{"compound": "ruthenium (Ru)", "space_group": "No. 194", "system": "Cd on Ru's site at the I2 stacking fault on (0001)", "method": "PBEsol on r2SCAN geometries", "remark": "not checked against measurements; the reference site may not be converged", "E_seg at the site nearest the fault plane, negative for binding [eV]": -0.745}
{"compound": "titanium disilicide (TiSi2)", "space_group": "No. 70", "system": "C on Si's site at the stacking fault on (001), 1/4[110] translation, with b the shortest axis and c the longest", "method": "PBEsol on r2SCAN geometries", "remark": "not checked against measurements; a lower structure may be missing", "E_seg at the site nearest the fault plane, negative for binding [eV]": -0.290}
{"compound": "aluminum nitride (AlN)", "space_group": "No. 186", "system": "C on Al's site at the inversion domain boundary of the type IDB* on (10-10), in the q = +1 charge state", "method": "PBEsol on r2SCAN geometries", "remark": "not checked against measurements", "E_seg at the site nearest the fault plane, negative for binding [eV]": -0.152, "E_seg at the most stable site near the fault, negative for binding [eV]": -0.189}
{"compound": "gallium nitride (GaN)", "space_group": "No. 186", "system": "Bi on N's site at the inversion domain boundary of the type IDB* on (10-10), in the q = 0 charge state", "method": "PBEsol on r2SCAN geometries", "remark": "not checked against measurements", "E_seg at the site nearest the fault plane, negative for binding [eV]": 0.107, "E_seg at the most stable site near the fault, negative for binding [eV]": -0.049}
{"compound": "Ag_Si defect 3.1 Å beneath the Ni-terminated (100) surface of δ-Ni2Si", "system": "axes chosen so that b < a < c", "method": "RPBE on rescaled rev-vdW-DF2 geometries", "remark": "the same calculation in rev-vdW-DF2 missed its lab check on pure metals", "energy of the impurity at this site relative to the same kind of site 3.5 Å deep (negative means more stable here) [eV]": 0.02}
{"compound": "NiAl", "space_group": "Pm-3m", "system": "W on Al's site at the antiphase boundary on (112), with a shift of 1/2[11-1]", "method": "r2SCAN meta-GGA", "remark": "not checked against measurements", "E_seg at the site nearest the fault plane, negative for binding [eV]": -0.541}
{"compound": "rhodium (Rh)", "space_group": "No. 225", "system": "Te on Rh's site at the top of the slip by 1/6[11-2] on (111)", "method": "r2SCAN meta-GGA", "remark": "not checked against measurements", "E_seg at the site nearest the fault plane, negative for binding [eV]": -0.263, "Δγ per 1% of sites (dilute random solution estimate) [mJ/m²]": -16.7}
{"compound": "Si", "space_group": "Fd-3m", "system": "Ge on Si's site at the coherent twin boundary on (111), charge 0", "method": "HSE06 on r2SCAN geometries (VASP)", "remark": "not checked against measurements", "E_seg at the site nearest the fault plane, negative for binding [eV]": -0.013}